ordered InP0.75Sb0.25 in Pmm2 by PET-MAD-S 1.6 (machine-learned potential) → bulk modulus 58 GPa
KB2TaO6 in R-3 by PBEsol → bulk modulus 53 GPa